DFT results

When the complex formed by Ga-site Li and Ga-site Ti in β-Ga2O3 (global-minimum configuration found for each charge state) is calculated with DD-r2SCAN (remark: the supercell may bias an open shell's anisotropy; not checked against measurements), the slope of the formation energy with tensile biaxial strain in the (001) plane (charge +1, Fermi level at the valence band top) is -111 meV/% and the slope of the formation energy with tensile strain under uniaxial stress along [100] (charge +1, Fermi level at the valence band top) is -77 meV/%.